{"formula": "LaIrSbO6", "sg": "P-31m", "xc": "r2SCAN", "total magnetic moment per atom [μ_B/atom]": 0.11}
{"formula": "Nb-Al compound Nb4Al3", "sg": "I4/mmm", "case": "under biaxial strain of -3% in the (001) plane", "xc": "r2SCAN", "volume [A^3/atom]": 16.8}
{"formula": "Nb-Pd-Au compound NbPd2Au", "sg": "R-3m", "xc": "PBEsol", "calculated energy band gap [eV]": 0.00}
{"formula": "BaSrHgGe (barium strontium mercury germanide)", "sg": "F-43m", "xc": "PBEsol", "average DOS within approximately ±0.4 eV of the Fermi level [states/eV per atom]": 0.238}